Computed values

According to derived from the RPA on formation and cohesion (on r²SCAN's orbitals), YGa2 (space group P6/mmm) has a compound E_f per Ga atom (RPA) of -1.11 eV.